Computed values

Within PBEsol, zirconium oxide (Zr<sub>3</sub>O<sub>5</sub>) (C2/c) is found to have a V/N of 13.0 Å^3/atom. La4SbTe3 (Cmmm) (on the lattice of La4AsTe3) was studied in HSE06, where its near-Fermi-level density of states (DOS, window half-width ≈ 0.2 eV) equals 0.431 states/eV per atom. Within PBEsol, indium gallium aluminum phosphide (In<sub>2</sub>GaAlP<sub>4</sub>) (P3m1) is found to have a Hill shear modulus of 37.76 GPa, a Young's modulus (Voigt–Reuss–Hill average) of 96.89 GPa, a stiffness matrix element C11 of 127.7 GPa, a stiffness matrix element C12 of 51.28 GPa and a stiffness matrix element C13 of 39.07 GPa. Within HSE06, Rb<sub>2</sub>S<sub>4</sub>SeTe (P1) is found to have an effective mass of electrons of 0.90 m_e.